Computed values

According to HISS, an interstitial O2 molecule in amorphous Ga-Zn oxide (Ga:Zn = 1:2) (at a site beside a void where it rests at charge 0 as a triplet O2 molecule, with O bonded to no metal, and O bonded to no metal) (remark: a learned potential made the glass; not checked against measurements, and a related check on crystals missed; one site in one model; includes a lasting rearrangement of the glass) has a correlation energy U of -0.22 eV.
According to HISS, O vacancy in the vicinity of the a-InGaZnO4/a-Al2O3 interface (0.4 Å into the amorphous Al2O3 from interface 2, at a site bonded to 2 Al + 2 In) (remark: one site in one model; includes a wider rearrangement of the stack; not converged with the cell's size; an unsure charge correction; a lower structure may be missing; the same calculation in HSE06 missed its lab check) has an effective U for charge state +1 of -1.65 eV.
At the DD-PBE0 level, (O2)_i in amorphous In–Ga–Zn–O (In:Ga:Zn = 2:3:1) (at a site beside a void where it rests at charge 0 as a triplet O2 molecule, with O bonded to no metal, and O bonded to no metal) (remark: a learned potential made the glass; not checked against measurements, and a related check on crystals missed; one site in one model) shows a correlation energy U of 0.01 eV.
According to r²SCAN, one C atom replacing Si in the vicinity of the SiO2/4H-SiC(1-100) interface (2.0 Å into the 4H-SiC from interface 1, at a site bonded to 4 C) (remark: one site in one model; includes a wider rearrangement of the stack; the same calculation in HSE06 missed its lab check) has an effective U for charge state +1 of 1.67 eV.